DFT results

Compound & Symmetry & Theory & (1/ρ)(dρ/dT) at 300 K [% per K] & ρ(77 K) [uOhm cm] & 8 nm wire resistivity at 300 K along the best of three axes [uOhm cm] & Current-weighted MFP at 300 K [nm] & Drude relaxation time at 300 K [fs] & Electronic thermal conductivity from the Wiedemann–Franz law at 300 K [W m⁻¹ K⁻¹] \\
\hline
Hf2V3Ir & R-3m & PBEsol + spin-orbit coupling & 0.38 & 2.7 & 37 & 9.1 & 21 & 31 \\
TmNi₄In & F4̄3m, cubic & r2SCAN & 0.36 & 3.6 & 36 & 5.5 & 17 & 31 \\
HfCo$_2$Si$_2$ & I4/mmm, no. 139 & PBEsol + spin-orbit coupling & 0.39 & 1.8 & 16 & 10 & 19 & 56 \\
eta-AuSn$_4$ & Ccce, no. 68 & r2SCAN & 0.34 & 7.3 & 45 & 5.1 & 5.0 & 23 \\
Sc$_5$Ge$_4$ & Pnma, no. 62 & PBEsol & 0.36 & 26 & 120 & 2.5 & 10 & 4.6 \\
Ti$_5$Ge$_3$ & P6$_3$/mcm, no. 193 & r2SCAN & 0.38 & 6.9 & 46 & 4.4 & 15 & 13 \\
LaRu$_2$GeN & Cmcm, no. 63 & r2SCAN & 0.39 & 5.0 & 46 & 5.2 & 11 & 20 \\
Ba$_2$Bi & I4/mmm, no. 139 & PBEsol + spin-orbit coupling & 0.34 & 46 & 170 & 2.6 & 7.7 & 3.8 \\
YPtP & P$\bar{6}$m2, no. 187 & PBEsol + spin-orbit coupling & 0.36 & 5.2 & 37 & 6.0 & 8.7 & 24 \\
Hf$_2$Ni & I4/mcm, no. 140 & r2SCAN & 0.35 & 23 & 110 & 3.2 & 11 & 6.5 \\
shandite-type Ni$_3$Sn$_2$S$_2$ & R$\bar{3}$m, no. 166 & r2SCAN & 0.36 & 6.3 & 50 & 6.6 & 12 & 20 \\
ScZrN$_2$ & R$\bar{3}$m, no. 166 & r2SCAN & 0.48 & 0.74 & 26 & 8.0 & 8.5 & 54 \\
ZrPtAl & P-62c & r2SCAN & 0.36 & 37 & 99 & 1.5 & 5.2 & 3.5 \\
TaSi$_2$ & I4/mmm, no. 139 & r2SCAN & 0.40 & 0.94 & 26 & 14 & 15 & 75 \\
MgPtZn$_2$ & I4/mmm, no. 139 & PBEsol + spin-orbit coupling & 0.35 & 1.5 & 19 & 17 & 16 & 94 \\
Ca$_2$ZrIr$_3$ & P6$_3$/mmc, no. 194 & r2SCAN & 0.34 & 22 & 75 & 2.4 & 3.5 & 7.4 \\
antifluorite Ir$_2$P & - & PBEsol + spin-orbit coupling & 0.37 & 0.95 & 17 & 16 & 15 & 120 \\
Nb$_5$Pd$_4$P$_4$ & I4/m, no. 87 & r2SCAN & 0.37 & 10 & 96 & 3.7 & 10 & 10 \\
NiCo$_2$S$_4$ & Fd$\bar{3}$m, no. 227 & r2SCAN & 0.41 & 4.2 & 60 & 6.0 & 14 & 16 \\
AuCd-type MoPt & - & PBEsol + spin-orbit coupling & 0.37 & 3.1 & 22 & 4.8 & 8.8 & 31 \\
DyMg$_3$ & Fm$\bar{3}$m, no. 225 & r2SCAN & 0.36 & 2.4 & 29 & 11 & 16 & 54 \\
BaPdGe$_3$ & I4mm, no. 107 & r2SCAN & 0.35 & 4.0 & 34 & 8.0 & 9.0 & 33 \\
YRu$_2$Al$_2$B & P4/mmm, no. 123 & r2SCAN & 0.38 & 3.8 & 37 & 6.7 & 12 & 28 \\
MgCu2-type DyAl$_2$ & - & r2SCAN & 0.38 & 5.2 & 62 & 5.8 & 9.5 & 19 \\